| Formula | System | Theory | Remark | E_b (positive if bound) relative to an isolated SH radical at fixed charge 0 [eV] | SH dissociation energy to the free SH radical, Fermi level at the valence-band edge of Si0.75Ge0.25 [eV] | Binding energy (positive if bound) relative to a free SH radical, Fermi level at mid-gap of Si0.75Ge0.25 [eV] | Binding energy relative to the gas-phase SH radical (positive when bound), Fermi energy at the CBM of Si0.75Ge0.25 [eV] |
|---|---|---|---|---|---|---|---|
| SiO2 on Si0.75Ge0.25(110) with the in-plane lattice parameter of the Si0.75Ge0.25 fixed to that of Si | Si dangling bond (backed by three Si, a centre of the Pb family) with added SH near the interface, 0.8 angstroms inside the Si0.75Ge0.25 from interface 2 | r2SCAN | one site in one model; the site was built around H, so may be tight; a lower structure may be missing; not checked against measurements | 1.87 | 1.87 | 1.87 | 1.87 |